w-Al₀.₇₅Sc₀.₂₅N with Mg at 6.25% of the metal sites and charge-balancing vacancies at 2.08% of the N sites, zero stress, one Al₃₃Sc₁₂Mg₃N₄₇ special quasirandom structure (SQS)
functional: r2SCAN+rVV10
mean Bader net atomic charge on aluminum: 2.49 e
mean Bader net atomic charge on scandium: 1.88 e
mean Bader net atomic charge on magnesium: 1.68 e
mean Bader net atomic charge on nitrogen: -2.34 e

O-deficient, Gd-doped monoclinic HfO₂ (P21/c), 12.5% of cation sites holding Gd and 3.12% of O sites empty for charge neutrality, +2% biaxial strain relative to the polar phase's (111) plane, lowest-energy orientation for this phase, one Hf₂₈Gd₄O₆₂ SQS cell
functional: DFT (r2SCAN)
remark: not checked against measurements
average clamped static dielectric constant: 18.5
static εzz at fixed strain, z along the film normal, the long axis at about 55° and the twofold axis at about 55° to z, and z within the obtuse angle: 19.1
mean electronic dielectric constant: 4.56
smallest principal static relative permittivity, strain-clamped: 15.8
intermediate principal static dielectric constant (strain-clamped): 19.2
highest principal component of the static clamped-strain permittivity: 20.6

c-boron phosphide, interstitial H (Hᵢ), defect charge -1, carrier-phonon scattering not included
functional: PBEsol (partly with r2SCAN force constants) + T-matrix and Boltzmann transport
remark: the same calculation in r2SCAN missed its lab check on dopants that give free carriers; from a small supercell, whose images affect the defect strongly
defect concentration for a 10% reduction in lattice thermal conductivity at 300 K: 9.7e+18 cm⁻³
defect concentration for a 50% reduction in lattice thermal conductivity at 300 K: 2.9e+20 cm⁻³

N_O in amorphous In-Zn oxide (In:Zn = 2:1), at an O site originally bonded to Zn at 1.87 Å, In at 2.04 Å, Zn at 2.05 Å, Fermi level at the conduction band minimum, against ½N2 and ½O2
functional: DD-PBE0
remark: a learned potential made the glass; not checked against measurements, and a related check on crystals missed; a single hole may be bound too weakly; one site in one model
energy required to form the defect in charge state 0: 4.47 eV

reaction Ru(dmbd)* → Ru(CH3C(CH)C(CH2)CH3)* + H* on Ru(10-11), dmbd: 2,3-dimethylbutadiene
functional: RPBE//rev-vdW-DF2
ETS − EIS, with the adsorbed reactant as initial state: 0.60 eV

Si(111):H (1 H per topmost Si), ordered monolayer of the alkene C20H40 (Si-H* + R-CH=CH2 → Si-CH2CH2R*, R = octadecyl), Γ = 3.91 molecules nm⁻², 2/cell
functional: rev-vdW-DF2
remark: this kind of calculation missed its lab check
SAM thickness (uncoated surface's top atom to molecules' top atom, H atoms excluded): 17.6 Å

CpH adsorbed on Si-terminated hexagonal MoSi2(10-11)
functional: rev-vdW-DF2
minimum adsorbate–surface C–Si distance: 1.92 Å
maximum C-C bond length within the adsorbate: 1.56 Å

amorphous InGaZnO4, O atom (bonded to 2 In and 1 Ga; 3.43 Å from the defect) at an O vacancy (charge +2; the missing O was bonded to 3 In and 1 Ga; nearest metals In at 2.2 Å, Ga at 2.2 Å, In at 2.4 Å, In at 2.9 Å and Zn at 3.5 Å)
functional: DFT (r2SCAN)
remark: not checked against measurements; a learned potential made the glass; without the cell's charged background, about 0.2 eV higher per unit of positive charge; with the core hole its sign may differ
initial-state oxygen 1s core-electron binding energy minus its mean value in the film without defects: -0.25 eV
ΔEB(O 1s, initial state) with respect to the same site in the defect-free cell: 0.09 eV